Simulation summary

Zn$_5$Sb (R32); GGA-PBE; a: 4.490 angstrom; lattice parameter c: 20.49 angstrom; ρ$_{calc}$: 6.248 g/cc; average nearest-neighbor distance ⟨d$_{NN}$⟩: 2.670 angstrom
MoW4 (C2/m); GGA-PBE; ρ$_{calc}$: 17.15 g/cc; average nearest-neighbor distance ⟨d$_{NN}$⟩: 2.753 angstrom; a: 13.12 angstrom; lattice parameter b: 4.496 angstrom; lattice parameter c: 2.755 angstrom; conventional unit cell angle β: 98.02 degrees
Ti$_3$CaBa$_2$O$_9$ (P$\bar{3}$m1), on the lattice of Ba2SrTi3O9; r²SCAN; average nearest-neighbor distance ⟨d$_{NN}$⟩: 2.142 angstrom; average distance from the Ca site to its 12 nearest neighbors: 2.783 angstrom
ordered InGa0.5Al0.5O3 (P-6m2), +0.8% uniaxial strain along [0001]; HSE06@PBE; calculated energy gap: 3.4 eV